The Pt_Ni defect in cubic SnNiRh₂ (space group Fm-3m, No. 225) (1 in every 8 substituted) was studied in PET-OMat-S (machine-learned potential), where its substitution energy E_sub equals 0.2 eV.
rhombohedral ScLuC₃N₆ (space group R3, No. 146) was studied in PET-OMAD-S (machine-learned potential), where its arithmetic mean of the Voigt and Reuss shear moduli equals 32.39 GPa, its modulus of elasticity (Hill average) equals 86.25 GPa, its highest Γ-point phonon frequency of the simulation cell equals 2057 1/cm, its excess enthalpy over a mechanical mixture of R32 Lu₂C₃N₆ and R32 Sc₂C₃N₆ equals 4.330 meV atom⁻¹, its Poisson's ratio (Hill) equals 0.332 and its isotropic aggregate VP equals 5.949 km s⁻¹.
Within PBEsol, the (11-20) face of hexagonal ordered HfAs₀.₅P₀.₅ (space group P6₃/mmc, No. 194) (5.5 Å thick film) is found to have a mean nearest-neighbour distance of 2.493 Å, a z_max − z_min of the slab's atomic positions of 3.965 Å and a minimum distance between any two atoms of 2.413 Å.
monoclinic Sn₂VO₆ (space group C2/m, No. 12) was studied in PBEsol, where its isotropic aggregate VP equals 5.977 km s⁻¹, its transverse sound velocity vt of the polycrystalline aggregate equals 3.090 km s⁻¹ and its elastic Debye temperature θD equals 452.3 K.
tetragonal SnZn₂Ag₂ (space group P4/mbm, No. 127) was studied in HSE06, where its N(E) within ~0.4 eV of EF equals 0.263 states/eV per atom.
Within LDA+U, triclinic CuSrO₄ (space group P-1, No. 2) (remark: doubtful) is found to have a reciprocal of the direction-averaged inverse hole effective mass of 2.638 m₀.
The Se_Te defect in CsCl-type NpTe (1 in every 16 substituted) was studied in PBEsol, where its lattice parameter along the a axis equals 3.683 Å, its average nearest-neighbor distance at the 8-coordinate dopant site equals 3.128 Å and its volume change per atom equals -0.956 %.
monoclinic ordered BeZnTe₀.₅Se₁.₅ (space group Pm, No. 6) was studied in PBEsol, where its formation energy from the elements equals -0.6 eV per atom.
Within r2SCAN, the (010) face of monoclinic Pt₂GeSi₂ (space group P2₁/m, No. 11) (7.2 Å thick film) is found to have a N(E) within ~0.2 eV of EF of 0.512 states/eV per atom.
Within r2SCAN, orthorhombic Sn₅Rh₄ (space group Fmmm, No. 69) is found to have a lattice parameter along the a axis of 5.661 Å, a b of 9.635 Å and a c lattice constant of 25.73 Å.
Within rev-vdW-DF2, the V_Pd× defect (site 1 of 3) in monoclinic InPd₅Sc₆ (space group C2/m, No. 12) (supercell size: 24 atoms, reference: pure elements) (remark: doubtful: it includes the strain energy of another functional's geometry) is found to have a ΔEf of 2.3 eV.
Within r2SCAN, the (11-20) face of trigonal CdScCsCl₆ (space group P312, No. 149) (6.7 Å thick film) is found to have a surface energy γ of 0.2 J m⁻².